Calculated properties

polar Pca2₁ phase of ZrO2 with 18.8 cat.% Sc and compensating vacancies on 4.69% of O sites, stress-free, one quasi-random Zr26Sc6O61 cell, uniform polarization reversal through the tetragonal structure
functional: r2SCAN+rVV10
remark: not checked against measurements; a more distorted form of the stress-free polar phase is lower
switching barrier: 16.8 meV per formula unit
energy of the reversed state relative to the start, with the dopants left in place: 12.4 meV per formula unit
spontaneous polarization (half the charge switched along c): 38.5 μC/cm²